Simulation summary

* RuPt5 [#65]: WC mean density of states in a window of roughly ±0.2 eV centred on EF 1.568 states/eV per atom